niobium at the Σ5 (210)[001] symmetric tilt grain boundary in fcc rhodium, 1 solute atom per 0.81 nm² | DFT (PBEsol) (remark: the same calculation in r2SCAN missed its lab check) | impurity segregation energy from substitutional solution in bulk rhodium, energetically most favourable site (negative if bound): -0.17 eV
Mn at the coincidence interface of Rh(111) with two sheets of graphene, substituting on the most compressed Rh site, one solute atom per 0.81 nm², matched at 13:16 surface cells, rotated by 13.9°, graphene strained by -1.6% and -1.6% | r2SCAN+rVV10 (remark: not checked against measurements; an idealized interface, with no sites tried inside the graphene) | segregation energy ΔE_seg from a bulk Rh substitutional site (negative if bound): -0.27 eV
Cr at the coincidence interface of Rh(111) with Ti-terminated TiN(111), one solute atom per 1.00 nm², matched at 16:13 surface cells, rotated by 13.9°, TiN strained by -0.4% and -0.4% | RPBE (remark: not checked against measurements; an idealized interface, with no sites tried inside the TiN) | impurity segregation energy from substitutional solution in bulk rhodium, energetically most favourable site (negative if bound): 0.13 eV
Zr at the coincidence interface of Rh(111) with Ta-terminated WC-type TaN(0001), one solute atom per 1.00 nm², matched at 16:13 surface cells, rotated by 13.9°, TaN strained by 1.5% and 1.5% | r2SCAN meta-GGA (remark: not checked against measurements; an idealized interface, with no sites tried inside the TaN) | impurity segregation energy from substitutional solution in bulk rhodium, energetically most favourable site (negative if bound): 0.08 eV
coherent Rh(111)/Ru(0001) interface doped with Mg, replacing one Rh atom 1.1 Å from the interface, one solute per 0.75 nm², 1:1 commensurate surface cells, twist angle 0°, in-plane strains of -0.6% and -0.6% in Ru | r2SCAN meta-GGA (remark: not checked against measurements; an idealized interface, with no sites tried inside the Ru) | segregation energy ΔE_seg from a bulk Rh substitutional site (negative if bound): 0.48 eV
Zn at the coincidence interface of Rh(111) with O-terminated α-quartz SiO2(0001), substituting on the most open Rh site, one solute atom per 0.81 nm², matched at 13:4 surface cells, rotated by 13.9°, SiO2 strained by -1.5% and -1.5% | r2SCAN meta-GGA (remark: not checked against measurements; an idealized interface, with no sites tried inside the SiO2) | segregation energy ΔE_seg from a bulk Rh substitutional site (negative if bound): -0.64 eV
Rh(111)/bcc Ta(110) CSL heterointerface containing Co, one solute per 0.75 nm² of interface, lattice-matched at 6:5 surface cells with a 19.5° twist, mismatch strain of -0.4% and -2.4% taken up by Ta | r2SCAN meta-GGA (remark: not checked against measurements; an idealized interface, with no sites tried inside the Ta) | impurity segregation energy from substitutional solution in bulk rhodium, energetically most favourable site (negative if bound): -0.04 eV